Simulation summary

AlInO₂ (I4mm, #107), -2% [110] uniaxial strain by r2SCAN+D4 -> static dielectric constant 9.0
tetragonal ZrO₂, [100], [001] shear strain component = +4.5% by r2SCAN+D3(BJ) -> static dielectric constant 42.1 [measured: unstrained ZrO2 (tetragonal, P42/nmc): static permittivity 26 (ceramic, 298 K, at 100 kHz)]
tetragonal scheelite BiVO₄ by r2SCAN meta-GGA -> static dielectric constant 74.5 [measured: BiVO4 (monoclinic scheelite): static permittivity 68 (ceramic, at microwave frequency)]
Zn₂SiGeN₄ (Pc, #7) by r2SCAN meta-GGA -> static dielectric constant 9.6
Mg3PBr3 (Pm) by r2SCAN meta-GGA -> static dielectric constant 6.0
RbNa₂SbO₄ (I-42m, #121), biaxially strained by +2% in the (001) plane by r2SCAN+D3(BJ) -> static dielectric constant 6.4
LiCuGa2Se3S (Cm) by GGA-PBEsol (remark: doubtful) -> static dielectric constant 10.9
Ag₂Al₂TeSe₃ (C2, #5) by r2SCAN meta-GGA -> static dielectric constant 8.8
Mg₄SnSe₅ (Immm, #71) by GGA-PBEsol (remark: doubtful) -> static dielectric constant 34.0
ScMg3AlO6 (R3m) by GGA-PBEsol -> static dielectric constant 11.2
BaSrAgAuO4 (P-1) by GGA-PBEsol (remark: doubtful) -> static dielectric constant 17.4
Zn₄SSe₂Te (I-4, #82) by GGA-PBEsol (remark: doubtful) -> static dielectric constant 10.6
Cd4S3Se (P-4m2) by r2SCAN meta-GGA -> static dielectric constant 9.4
Mg₆SeS₅ (P-62m, #189) by r2SCAN+D4 -> static dielectric constant 13.2
MgCdZnS₃ (R3m, #160), +2% [11-20] uniaxial strain by GGA-PBEsol -> static dielectric constant 8.7
GaAlInB₂N₅ (Cm, #8), biaxially strained by -1.6% in the (001) plane by r2SCAN meta-GGA -> static dielectric constant 13.6